Calculations on SnP2 (Pa-3) with LDA yield a N(E) within ~0.4 eV of EF of 0.261 states/eV per atom.
With GGA-PBEsol, we obtain for Nb2Hf2GeSi (P4mm) (keeping the Nb2Ti2GeSi lattice) a N(E) within ~0.2 eV of EF of 0.546 states/eV per atom.